Task: estimate the transition-state theory on RPBE//r2SCAN+rVV10 result for the reaction Cl* + H* → HCl(g) (recombinative desorption) at neighbouring atoms of two dimers in one row (Si-Cl and C-H) on Si(001) 2×1 surface without co-adsorbates (A = 2.36 nm² per surface cell) (remark: r2SCAN+rVV10 missed its lab check on barriers; a higher saddle may lie on the way; a state with two lone dangling bonds may have a lower, spin-polarized form; other bonds change too; the products lie above the transition state; the surface rearranged as it relaxed).
Answer: common logarithm of the reaction rate constant over the barrier (s⁻¹) at T = 400 °C -2.7, common logarithm of the reaction rate constant over the barrier (s⁻¹) at T = 600 °C 1.2, common logarithm of the reaction rate constant over the barrier (s⁻¹) at T = 800 °C 3.6 and common logarithm of the reaction rate constant over the barrier (s⁻¹) at T = 1000 °C 5.3

Task: estimate the ωB97M-V//r2SCAN+rVV10 result for the reaction MoOCl4 → MoOCl3* + Cl* (with one of the surface's O pulled off it and onto the Mo) on amorphous Ta2O5 with 4.7 OH per nm² (1.27 nm² cell) (remark: r2SCAN+rVV10 missed its lab check on barriers; a lower path may exist; includes a surface proton's move; one patch of a glass that a learned potential made; the slab has a lower form).
Answer: activation energy from the adsorbed state 0.33 eV

Task: estimate the r2SCAN + transition-state theory with a kT/h prefactor result for regular O atom near the a-SiO2/a-InGaZnO4 interface (model 2) (4.2 Å into the amorphous InGaZnO4 from interface 1, total charge +1, reaction: O-H → H on another O, sought towards the channel's middle) (remark: one path at one site in one model; an end point may not be fully relaxed; more than one step, with one saddle converged; not checked against measurements).
Answer: order of magnitude, log10(k/s⁻¹), of the forward rate with zero-point vibrational energy correction at 125 °C 9.8, order of magnitude, log10(k/s⁻¹), of the forward rate with zero-point vibrational energy correction at 400 °C 11.3, zero-point-corrected log10 of the reverse reaction rate in s⁻¹ at 125 °C -0.2 and zero-point-corrected log10 of the reverse reaction rate in s⁻¹ at 400 °C 5.4

Q: What does B2GP-PLYP-D3(BJ)//ωB97X-D3(BJ) give for the gas-phase dissociative ionization e⁻ + BF3(SMe2) → BF2(SMe2)⁺ + F + 2 e⁻ (remark: not checked against measurements)?
A: The thermochemical threshold at 0 K is 12.34 eV.

Q: What does HSE06 give for Cl on O's site in amorphous In-Ga-Zn oxide (In:Ga:Zn = 1:3:6) (at an O site originally bonded to In at 2.12 Å, Zn at 2.15 Å, In at 2.29 Å, In at 2.41 Å, Fermi level at the conduction band minimum, against ½Cl2 and ½O2) (remark: a learned potential made the glass; not checked against measurements; one site in one model; includes a lasting rearrangement of the glass)?
A: The defect formation energy, q = +1 is 0.75 eV.

Q: What does PBEsol give for the band of the As-H stretch of AsH2 bonded to Si (the lower in wavenumber of 2 such; one mode per cell) at the reacting site after the step AsH3(g) → AsH2* + H* (at neighbouring atoms of two dimers in one row (bare Si and bare Ge)) on clean (2 × 1) Si(001) surface (in-plane cell area of 2.4 nm²) (remark: the product may have lower forms)?
A: The harm. freq. is 2026 1/cm.

Q: What does ωB97M-V//ωB97X-D3(BJ) give for the gas-phase dissociation CuCp(CNMe)⁺ → CuCp⁺ + CNMe (CNMe: methyl isocyanide) (remark: not checked against measurements)?
A: The ΔE_diss(0 K) is 2.60 eV.

Task: estimate the HSE06 on r2SCAN geometries result for an In atom (neighbours O at 2.12, 2.14, 2.22, 2.28 and 2.32 Å; nearest metal Zn at 2.93 Å; 2.12 Å from the defect) with the most spin in its sphere at an O vacancy (charge +1; the missing O was bonded to 2 In and 2 Zn; nearest metals Zn at 2.0 Å, In at 2.1 Å, In at 2.3 Å, Zn at 2.5 Å and In at 3.2 Å) in amorphous In-Ga-Zn oxide (In:Ga:Zn = 1:1:2) (remark: a learned potential made the glass; this form is never the stable one in HSE06).
Answer: spin-up minus spin-down s-electron count in the atomic PAW sphere 0.067 electrons, atomic p spin population (PAW sphere) 0.038 electrons and d contribution to the atomic spin moment inside the PAW sphere 0.006 electrons

Q: What does r2SCAN give for an In atom (bonded to 5 O; to 6 O without the defect; 2.42 Å from the defect) at an O vacancy (charge 0; the missing O was bonded to 3 In and 1 Zn; nearest metals In at 1.7 Å, In at 2.1 Å, Zn at 2.3 Å, In at 2.4 Å and Zn at 3.3 Å) in amorphous In-Ga-Zn-O (In:Ga:Zn = 4:1:1) (remark: such values missed their lab check, which had only other elements; a learned potential made the glass; it may ionize in a larger cell)?
A: The ¹¹⁵In quadrupolar coupling constant C_Q is -104 MHz and the asymmetry parameter η of the electric field gradient tensor is 0.72.

Q: What does r2SCAN give for an O atom (bonded to 1 In and 2 Ga; 3.80 Å from the defect) at interstitial H (charge +1; as a hydroxyl; nearest metals In at 2.4 Å, Zn at 2.5 Å, Zn at 2.6 Å, In at 2.6 Å and Ga at 2.7 Å) in am-InGaZnO4 (remark: not checked against measurements; a learned potential made the glass; without the cell's charged background, about 0.2 eV higher per unit of positive charge; with the core hole its sign may differ)?
A: The initial-state O 1s core-level shift (CLS) from the mean O binding energy in the defect-free film is -0.16 eV and the initial-state ΔBE(O 1s) vs. the same atom without the defect is 0.07 eV.

Task: estimate the CCSD(T)//ωB97X-D3(BJ) result for gas-phase dissociative attachment (e + BCl2(NH3) → Cl + BCl(NH3)⁻, anion made up of weakly associated fragments) (remark: not checked against measurements).
Answer: thermochemical threshold at 0 K 4.27 eV

Task: estimate the PBEsol result for hexagonal Y5Ge3C (space group P63/mcm) (DFT-r2SCAN optimised crystal structure).
Answer: product of bulk resistivity and electron mean free path for current along a, with constant mean free path 58.1 ×10⁻¹⁶ Ω m², (ρ₀λ)_c, constant mean free path 13.1 ×10⁻¹⁶ Ω m² and ρ_0λ from the directionally averaged conductivity in the constant-mean-free-path approximation 27.0 ×10⁻¹⁶ Ω m²